DFT results

Task: estimate the PBEsol on HSE06 geometries result for Ir at the Al position in w-AlN (charge +1, spin 1/2, about C1 symmetry, nucleus: Al with 4 N at 1.88 to 1.92 Å, 3.23 Å from the atom with the most spin) (remark: the isotropic part lacks core polarization).
Answer: a_iso(²⁷Al) 12.9 MHz and ²⁷Al dipolar hyperfine coupling b (A_∥ = a_iso + 2b) 1.05 MHz